Silicon incorporated on the oxygen sublattice in α-Al2O3 (+4 charge state, Si relaxes to an interstitial-like position next to the vacated site) was studied in hybrid DFT (HSE06), where its silicon–oxygen separation (2 closest O atoms neighbouring Si or its initial position) equals 1.63 Å, its Si–O bond-stretching force constant k (2 closest O among the neighbours of Si and of its original site) equals 26.5 eV/Å², its silicon–aluminum separation (2 closest Al atoms neighbouring Si or its initial position) equals 2.72 Å, its Si–Al bond-stretching force constant k (2 closest Al among the neighbours of Si and of its original site) equals 3.6 eV/Å², its distance r(Si–Al) to the 3rd–4th nearest Al (counting atoms neighbouring Si or its initial position) equals 2.95 Å and its Si–Al stretching force constant for the 3rd to 4th nearest Al among the neighbors of Si and of its initial site equals 3.7 eV/Å².
the splitting of adsorbed CHNH2 into adsorbed CNH2 and one hydrogen adatom on the nitrogen-terminated (10-11) plane of epsilon-phase TaN was studied in rev-vdW-DF2 (remark: this method missed its lab check), where its energy barrier for the surface reaction from the adsorbed initial state equals 0.96 eV.
Within DFT (r2SCAN), an extra La atom in amorphous Si2N2O (charge +3, mean over cells' lowest sites) (remark: a learned potential made the glass; the guest binds to a flaw of the glass in some cells) is found to have a net atomic charge of La from Bader analysis of 2.17 e and a M_tot of 0 μB.
An In atom (neighbours O at 2.05, 2.09, 2.09 and 2.11 Å; nearest metal Zn at 3.14 Å; 2.36 Å from the defect) at an O vacancy (charge +2; the missing O was bonded to 2 In and 2 Zn; nearest metals Zn at 2.1 Å, In at 2.4 Å, In at 2.5 Å, Zn at 2.5 Å and In at 3.2 Å) in amorphous phase of In-Ga-Zn-O with 3:1:2 cation stoichiometry was studied in DFT (r2SCAN) (remark: not checked against measurements; a learned potential made the glass; without the cell's charged background, about 0.2 eV higher per unit of positive charge; with the core hole its sign may differ), where its initial-state In 1s core-level shift (CLS) from the mean In binding energy in the defect-free film equals 0.64 eV and its change in the atom's initial-state In 1s binding energy on introducing the defect equals 0.63 eV.
Within r2SCAN-D4//ωB97X-D3(BJ), the gas-phase electron-impact dissociative ionization Ga(OSiH3) + e⁻ → Ga⁺ + SiH3O + 2e⁻ (remark: not checked against measurements) is found to have a thermodynamic threshold energy at 0 K of 11.06 eV.
Within PBE0-D3(BJ), the gas-phase reaction ZrI(NMe2)3 → ZrI(NMe2)2 + NMe2 is found to have a Zr-N bond length to the leaving ligand in the reactant of 2.016 Å, a Σ(Wiberg-Mayer bond orders) to the leaving ligand of 1.05, a relaxed force constant of the breaking bond of 310 N/m, a Σq_Bader over the atoms of the leaving ligand, reactant state of -0.54 e and a vertical bond dissociation energy, electronic energy only of 406 kJ/mol.
Within ωB97M-V/SMD//B3LYP-D4 with no outer waters, [Fe(H2O)6]²⁺ + C2H3N3 ⇌ [Fe(C2H3N3)(H2O)5]²⁺ + H2O in water (ligand, in any protonation state: 1,2,4-triazole) (remark: this method missed its lab check; the method's mean absolute error on like measurements is 8.1 log units) is found to have a log10 of the stability constant at 25 °C of 1.7 and a ΔrG⦵(25 °C) of -9.4 kJ/mol.
a free pair of neutral zirconium and technetium atoms (lowest electronic state found, classical scattering, repulsive part of the potential, vs. center-of-mass energy) was studied in scalar-relativistic CCSD(T) (remark: not checked against measurements; less sure, as one determinant describes the pair poorly), where its momentum transfer cross-section σmt at a collision energy of 100 eV equals 4.39 Å², its momentum transfer cross-section σmt at a collision energy of 300 eV equals 2.98 Å², its momentum transfer cross-section σmt at a collision energy of 1000 eV equals 1.73 Å² and its momentum transfer cross-section σmt at a collision energy of 3000 eV equals 0.904 Å².
the aqueous cleavage of the B-N bond of B(OH)2-NHBH2 (a cluster model of boron nitride) by HF (3 further explicit waters, etchant at 1 mol/L, associative path) was studied in ωB97M-V/SMD//B3LYP-D4 (remark: this method missed its lab check), where its Gibbs free energy of the reactant complex relative to the separated reactants at 25 °C equals 23.8 kJ/mol, its ΔG‡(TS1) vs. separated reactants (B–F formation + H transfer, 25 °C) equals 57.7 kJ/mol, its Gibbs free energy at 25 °C of adduct intermediate Int1 referenced to the infinitely separated reactants equals 39.6 kJ/mol, its relative free energy of the second transition structure (H transfer) at 25 °C, with the sum of the isolated reactants set to zero equals 68.9 kJ/mol, its G_rel of intermediate 2 (adduct, 25 °C, reference: reactants at infinite separation) equals 42.5 kJ/mol and its relative Gibbs energy of the post-reaction complex (25 °C, separated reactants as zero) equals -17.0 kJ/mol.
B segregated at the Σ9 (114)[1-10] symmetric tilt grain boundary in fcc Rh (area per solute atom of 1.23 nm²) was studied in RPBE (remark: the same calculation in r2SCAN missed its lab check), where its segregation energy at the most stable site, relative to an interstitial site in bulk Rh (negative = favorable segregation) equals -0.53 eV.
Within LAK on r2SCAN geometries, an O atom (bonded to 2 In and 1 Ga; 3.08 Å from the defect) at an O vacancy holding one H (charge -1; as H on metal; the missing O was bonded to 3 In; nearest metals Ga at 1.6 Å, In at 2.1 Å, In at 2.1 Å, In at 2.2 Å and In at 3.9 Å) in amorphous In-Ga-Zn oxide (In:Ga:Zn = 10:1:1) (remark: such values missed their lab check; a learned potential made the glass; it may ionize in a larger cell; metals trap two of the electrons, and in HSE06 such forms are almost never as stable as charge +1) is found to have a NQCC C_Q for ¹⁷O of 5.12 MHz.
Hf–N bond scission by HF(aq) in the Hf(OH)3-NH2 cluster model of an oxidized Hf nitride surface (with 3 extra explicit water molecules and 1 M etchant, route where the new group first attaches to the metal) was studied in ωB97M-V/C-PCM//B3LYP-D4 (remark: this method missed its lab check; the change with temperature is unreliable; the metal has fewer neighbors than in many solids, so may react far more easily than its film; the metal may hold too few waters; ωB97M-V's barriers on metals are below measured ones), where its log10(k_Eyring/s⁻¹) per bond at 80 °C with 1 mol/L etchant equals 2.6.
Within r2SCAN on r2SCAN+rVV10 geometries, a surface Si atom (bonded to 3 Co, and to O of the adsorbate; 0.1 Å above the adsorbate-free surface's top heavy atom) beside intact adsorbed SiMe3(OMe) on clean Si-Co-Si trilayer-terminated CoSi2(111) (at a coverage of 0.91/nm²) is found to have a net Bader charge of the silicon atom in the ground state of 0.85 e and a Si Bader charge (core-hole state, incl. hole charge) of 0.05 e.
an N vacancy near the interface of pseudomorphic Al0.25Ga0.75N on GaN(0001) (6.1 Å into the Al0.25Ga0.75N from interface 1, the Ga face, (0001), of GaN against Al0.25Ga0.75N, at a site bonded to 1 Al + 3 Ga) was studied in hybrid DFT (HSE06) (remark: one site in one model; a metastable level; this method missed its lab check), where its defect transition level above the valence band of GaN for charge +2 → +1, without lattice relaxation after the transition equals 1.45 eV, its Franck-Condon shift in the final state of the +2 → +1 charge transition equals 1.00 eV and its total mass-weighted displacement, +2/+1 equals 3.7 amu^½ Å.
Within a mean-field microkinetic model on rev-vdW-DF2 (worse than guessing on published processes), Ru thermal ALD on Ru(0001) with RuOF4 as the precursor and Si2H6 as the co-reactant (doses: 10 Pa for 2 s then 100 Pa for 10 s, with 5 s purges) (remark: this model missed its lab check; some by-products' volatility is assumed; no growth of Ru, with solid SiO2 favoured; that may be false, as this functional puts deposition too far uphill) is found to have a net Ru GPC at 200 °C of 0.00 atoms/nm², a net Ru GPC at 300 °C of 0.00 atoms/nm² and a net Ru GPC at 400 °C of 0.00 atoms/nm².
Within DFT (r2SCAN), an O vacancy near the interface of SiO2 on the (0001) and (000-1) faces of 4H-SiC (0.9 Å into the amorphous SiO2 from interface 1, the Si face, (0001), of 4H-SiC against SiO2, total charge 0, reaction: Si-Si + H2O → Si-OH + H-Si) (remark: one path at one site in one model; the bonds that change differ from those named; an end point may not be fully relaxed; not checked against measurements) is found to have a reaction energy, ΔE of -0.25 eV.
layered hexagonal (held flat) Ga0.75Sc0.25N with La on 2.08% of the cation sites (stress-free, one quasi-random Ga35Sc12LaN48 cell) was studied in HSE06 on r2SCAN+rVV10 geometries (remark: not checked against measurements), where its energy relative to the wurtzite phase equals 277.9 meV per formula unit.
Within ωB97M-V//ωB97X-D3(BJ), the gas-phase dissociative ionization e⁻ + GeH3(iPr) → GeH2(iPr) + H⁺ + 2 e⁻ (remark: not checked against measurements) is found to have a thermodynamic threshold energy at 0 K of 17.02 eV.
Palladium incorporated on the hafnium sublattice in monoclinic HfO2 [P21/c, monoclinic] (spin state with total moment 0 μB for defect charge 0 and 1 μB for defect charge -1) was studied in DD-r2SCAN (remark: such barriers missed their lab check, and real ones can be far lower), where its Marcus-theory energy barrier to electron capture, initial charge 0 equals 1.45 eV.
Within r2SCAN with HSE06 band edges, a phosphorus interstitial defect in zinc blende Ge0.5Si0.5 [F-43m, cubic] (remark: a lower state may be missing; a charge may not be stable) is found to have a donor level (+/0) above Ev of 0.48 eV, a donor level (+/0) below Ec of 0.62 eV, an acceptor level (0/−) above Ev of 0.66 eV and an acceptor level (0/−) below Ec of 0.43 eV.
Within PBE0-D3(BJ)//ωB97X-D3(BJ), the gas-phase ion-pair formation e⁻ + SiMe2(OSiMe3)2 → (CH3)3SiOSi(CH3)OSi(CH3)3⁺ + CH3⁻ + e⁻ (parent molecule: octamethyltrisiloxane) (remark: not checked against measurements) is found to have a thermodynamic threshold energy at 0 K of 9.52 eV.
gaseous AlCl(NMe2) (name: chloro(dimethylamido)aluminium) was studied in binary-encounter-Bethe (BEB) theory on Hartree-Fock orbitals with an ωB97M-V threshold (remark: not checked against measurements), where its ⟨σ_ion v⟩ for Maxwellian electrons at kT_e = 2 eV equals 5.6e-16 m³/s, its ⟨σ_ion v⟩ for Maxwellian electrons at kT_e = 3 eV equals 3.7e-15 m³/s, its ⟨σ_ion v⟩ for Maxwellian electrons at kT_e = 5 eV equals 2.1e-14 m³/s and its ⟨σ_ion v⟩ for Maxwellian electrons at kT_e = 10 eV equals 1e-13 m³/s.
gaseous Al(CH2SiH2CH2SiH2CH3)(CH3CH(CH3)O)(CH3) was studied in ωB97X-D3(BJ), where its dipole moment μ equals 1.66 D.
The removal of one surface atom as H2O(g) on originally adsorbate-free amorphous InGaZnO4 following an uptake of 1.7 HBr per nm² (lateral cell area of 1.16 nm²) was studied in rev-vdW-DF2//r2SCAN+rVV10 (remark: not checked against measurements; a rebuilt layer, which a real surface needn't reach; an upper bound; one patch of a glass that a learned potential made), where its removal energy at the easiest site found, with any ligands taken from the surface equals 2.07 eV.
Within optB88-vdW//rev-vdW-DF2, the reaction cyclo[CH(SiH)CHCHCHCH]* → cyclo[CH(Si)CHCHCHCH]* + H* on Ni/Si-terminated NiSi(111) (remark: not checked against measurements) is found to have a ΔE_rxn (species adsorbed separately) of -0.67 eV.
Within transition-state theory on rev-vdW-DF2//r2SCAN+rVV10, tricarbonyl(cycloheptatriene)molybdenum adsorbed on a full inhibitor layer of butanethiol (bound by BuSH → C4H9S* + ½ H2; 5.9 per nm²) on clean Mo(110) (lateral cell area 1.54 nm², under 10 Pa of gas) (remark: not checked against measurements; with estimated vibrations) is found to have a log10 of the equilibrium fractional coverage by the intact molecule at 250 °C, ignoring reactions of -11.0.
Within PBEsol + transition-state theory with r2SCAN vibrations, NbSi2 [P6222, hexagonal] (Nb-rich by 0.2 at.%) (remark: the same calculation in r2SCAN missed its lab check on diffusion in compounds; a lower path may exist) is found to have a local Arrhenius slope −kB ∂ln D/∂(1/T) at 300 °C for net-transport, non-tracer D of Si along c of 1.61 eV, a log₁₀ of the c-axis Si diffusivity for net mass transport (not the tracer diffusivity) in cm²/s at 100 °C of -27.2, a log₁₀ of the c-axis Si diffusivity for net mass transport (not the tracer diffusivity) in cm²/s at 300 °C of -19.5 and a log₁₀ of the c-axis Si diffusivity for net mass transport (not the tracer diffusivity) in cm²/s at 400 °C of -17.4.
Within LAK on r2SCAN geometries, an In atom (neighbours O at 2.07, 2.15, 2.17, 2.20, 2.28 and 2.30 Å; nearest metal Zn at 2.90 Å; 3.91 Å from the defect) at interstitial H (charge 0; as H on metal; nearest metals Zn at 1.6 Å, Zn at 1.8 Å, Zn at 2.4 Å, Zn at 3.2 Å and Zn at 3.3 Å) in amorphous phase of In-Ga-Zn-O with 5:1:6 cation stoichiometry (remark: a learned potential made the glass; the structure isn't a minimum in HSE06; the isotropic part lacks core polarization; this form is never the stable one in HSE06) is found to have a ¹¹⁵In Fermi contact hyperfine coupling of -40.7 MHz, a principal ¹¹⁵In hyperfine coupling constant of least magnitude of -40.1 MHz, a ¹¹⁵In HFCC (intermediate-magnitude principal component) of -40.5 MHz and a ¹¹⁵In A-tensor principal value (largest by absolute value) of -41.7 MHz.
the Al adatom on fcc Al(110) (ideal cut) was studied in PBEsol + transition-state theory with r2SCAN vibrations (remark: the same calculation in r2SCAN missed its lab check; this ideal face wouldn't be stable in equilibrium), where its log10 of the defect diffusivity along [-110] in cm²/s at 300 °C equals -6.0.
an O vacancy near the interface of amorphous HfO2 on amorphous InGaZn4O7 (3.7 Å into the amorphous HfO2 from interface 1, at a site bonded to 3 Hf, Fermi level at the VBM of amorphous InGaZn4O7, against O2 molecules) was studied in hybrid DFT (HSE06) (remark: one site in one model; the defect moves or rebonds away from this site; not converged with the cell's size; a lower structure may be missing; not checked against measurements), where its defect formation energy E_f for q = +2 equals -3.35 eV.
Within PBE0-D3(BJ)//ωB97X-D3(BJ), the gas-phase dissociative ionization e⁻ + MoBr2 → MoBr + Br⁺ + 2 e⁻ (remark: not checked against measurements) is found to have a thermodynamic threshold energy at 0 K of 15.03 eV.
An O atom (bonded to 1 In and 3 Zn; 3.17 Å from the defect) at an O vacancy holding one H (charge +1; as H on metal; the missing O was bonded to 1 In, 1 Ga and 1 Zn; nearest metals In at 1.8 Å, Zn at 2.5 Å, Ga at 2.6 Å, In at 3.2 Å and Zn at 3.4 Å) in amorphous phase of In-Ga-Zn-O with 1:1:4 cation stoichiometry was studied in HSE06 on r2SCAN geometries (remark: such values missed their lab check; a learned potential made the glass), where its NQCC C_Q for ¹⁷O equals 0.67 MHz.